Computed values

Within r2SCAN, the point defect H_i in orthorhombic samarium scandium oxide (SmScO3) (Pnma) (remark: 4f moments left out) is found to have an E_b of one added H atom of -2.87 eV, a volume change on inserting one H atom of 3.0 Å³ and a change in total cell magnetisation on addition of one hydrogen atom of 1 Bohr magnetons.
The point defect H_i in tetragonal yttrium lead antimonide (Y4PbSb3) (I4/mmm) was studied in r2SCAN+rVV10, where its E_b of one added H atom equals -0.11 eV, its volume change on inserting one H atom equals 1.6 Å³ and its change in total cell magnetisation on addition of one hydrogen atom equals 0.00 Bohr magnetons.